Computed values

- Se vacancy with added Cl near the interface of amorphous HfO2 on monolayer WSe2, 1.6 Å from interface 1, on the WSe2 monolayer side: r2SCAN+rVV10 (remark: one site in one model; not checked against measurements) binding energy (positive if bound) relative to a free Cl atom (charge 0 before and after) 3.31 eV, binding energy (positive if bound) relative to a free Cl atom (Fermi level at the VBM of monolayer WSe2) 4.36 eV, binding energy (positive if bound) relative to a free Cl atom (Fermi level at mid-gap of monolayer WSe2) 3.65 eV
- SiO2 on fully strained Si0.75Ge0.25(001) (a∥ = a_Si), Si dangling bond (backed by two Si and one Ge, a model of the Pb1 centre) with added Cl near the interface, 1.0 Å from interface 1 on the Si0.75Ge0.25 side: HISS (remark: one site in one model; the site was built around H, so may be tight; a lower structure may be missing; its depth differs with its charge; not checked against measurements) binding energy (positive if bound) relative to a free Cl atom (charge 0 before and after) 3.09 eV, binding energy (positive if bound) relative to a free Cl atom (Fermi level at the VBM of Si0.75Ge0.25) 3.09 eV, binding energy (positive if bound) relative to a free Cl atom (Fermi level at mid-gap of Si0.75Ge0.25) 3.09 eV, binding energy (positive if bound) relative to a free Cl atom (Fermi level at the CBM of Si0.75Ge0.25) 3.03 eV
- Si dangling bond (backed by two C and one N) with an added Cl near the nitrided SiO2/4H-SiC(11-20) interface, d = 0.7 Å into 4H-SiC from interface 1: HISS (remark: one site in one model; the site was built around H, so may be tight; a lower structure may be missing; includes a wider rearrangement of the stack; not checked against measurements) binding energy (positive if bound) relative to a free Cl atom (charge 0 before and after) 4.85 eV, binding energy (positive if bound) relative to a free Cl atom (Fermi level at the VBM of 4H-SiC) 3.21 eV, binding energy (positive if bound) relative to a free Cl atom (Fermi level at mid-gap of 4H-SiC) 4.85 eV, binding energy (positive if bound) relative to a free Cl atom (Fermi level at the CBM of 4H-SiC) 4.40 eV
- Cl-decorated O vacancy near the interface of amorphous HfO2 on amorphous SiO2, 2.7 Å from interface 1 on the amorphous HfO2 side: r²SCAN (remark: one site in one model; includes a wider rearrangement of the stack; a lower structure may be missing; not checked against measurements) binding energy (positive if bound) relative to a free Cl atom (charge +2 before and after) 0.08 eV, binding energy (positive if bound) relative to a free Cl atom (Fermi level at the VBM of amorphous HfO2) 0.19 eV, binding energy (positive if bound) relative to a free Cl atom (Fermi level at mid-gap of amorphous HfO2) 2.41 eV